Computed values

At the GGA-PBE level, PrSn in Pm-3m shows a density ρ of 7.13 g/cc, a decomposition energy (negative if stable) of 206 meV/atom and an electronic density of states at the Fermi level N(E_F) of 1.49 per eV per atom.
According to r²SCAN, MoFeB3 in Cmcm has a magnetization M of 0.00 μ_B/atom.
According to r²SCAN, AsRu4Ti3 in P4/mmm has a rigidity modulus of 105 GPa and a Young's modulus of 273 GPa.
According to r²SCAN+rVV10, B6K2PSi in R-3m has a volume per atom of 14.2 Å^3/atom.
According to r²SCAN+rVV10, Zr2CCl2 in P-3m1 has a volume per atom of 18.3 Å^3/atom.
At the r²SCAN level, Ca2N4SnZn2 in R-3m shows a volume per atom of 12.6 Å^3/atom.
At the r²SCAN+U level, ZnMn3O4 in P63mc shows a density ρ of 4.71 g/cc and a decomposition energy (negative if stable) of 13 meV/atom.
According to r²SCAN, AuGaLa in Imm2 has a density ρ of 9.67 g/cc, a decomposition energy (negative if stable) of -54 meV/atom, a cohesive energy E_c of 4.30 eV atom⁻¹ and an electronic density of states at the Fermi level N(E_F) of 0.42 per eV per atom.
According to r²SCAN, PtSc2Si2 in C2/m has a maximum magnetic moment on an individual atom of 0.20 Bohr magnetons, a magnetization of 0.07 T, a Fermi-level spin polarization magnitude of 37 % and a lowest energy among non-FM spin configurations, referenced to FM of 5 meV per magnetic atom.
According to r²SCAN+U, BeO6V2 in P-1 has a density ρ of 1.80 g/cc and a decomposition energy (negative if stable) of 12 meV/atom.
According to r²SCAN, Heusler GeMnRh2 has a density ρ of 10.07 g/cc, a cohesive energy E_c of 5.08 eV atom⁻¹ and an electronic density of states at the Fermi level N(E_F) of 0.277 per eV per atom.
According to HSE, CuLi2Sb in F-43m has a magnetization M of 0.00 μ_B/atom.
According to r²SCAN, B2NbW3 in Fmm2 has a formation energy from the elements of -0.34 eV atom⁻¹.
According to HSE, Na2Se3Zr in C2/m has a calculated band gap of 2.08 eV.
At the r²SCAN+U level, K2LiNi3O8 in R-3m shows a calculated band gap of 0.00 eV.
According to GGA-PBE, CaInMg in Pnma has a formation energy from the elements of -0.33 eV atom⁻¹.